With DFT (PBE), we obtain for Sb replacing Sn (SbSn) in δ-AuSn (1 in 16) a lattice parameter along the a axis of 4.420 Å, a length of lattice vector c of 5.641 Å, an average bond length at the dopant site (6 nearest neighbors) of 2.927 Å and a ΔV/V (per-atom volumes) of 0.410 %.
With DFT (PBEsol), we obtain for D022 Al3Ta a lattice parameter along the a axis of 3.830 Å and a length of lattice vector c of 8.504 Å. In experiments on it, a = 5.433 Å (D0_22, enlarged cell, a is sqrt2 times conventional).
Calculations on Bi substituting for Se (site 1 of 2) in WSeS in P-1 (1 in 8) with PBE+D3(BJ) yield a lattice parameter along the a axis of 3.216 Å, a lattice parameter b of 5.565 Å, a length of lattice vector c of 13.20 Å, an average bond length at the dopant site (3 nearest neighbors) of 2.874 Å and a ΔV/V (per-atom volumes) of 2.703 %.
Calculations on K replacing Cs (KCs) in CsF6NaRbSc in F-43m, no. 216 (1 in 4) with DFT (PBEsol) yield a lattice parameter along the a axis of 8.649 Å, an average bond length at the dopant site (12 nearest neighbors) of 3.004 Å and a ΔV/V (per-atom volumes) of -1.594 %.